Calculated properties

CaGeS2 in Pmn21 was studied in HSE06 hybrid DFT, where its theoretical smallest valence-to-conduction band separation at the same k-point equals 1.58 eV and its theoretical Eg (with SOC) equals 1.55 eV. C15H16N2O4 in P-1 was studied in HSE06 hybrid DFT, where its theoretical smallest valence-to-conduction band separation at the same k-point equals 3.62 eV and its theoretical Eg (with SOC) equals 3.60 eV. Within HSE06 hybrid DFT, CrGeRuO6 in P42nm is found to have a theoretical smallest valence-to-conduction band separation at the same k-point of 1.27 eV. Within HSE06 hybrid DFT, Pa3Li3Se8 in R-3m, no. 166 is found to have a theoretical smallest valence-to-conduction band separation at the same k-point of 0.33 eV.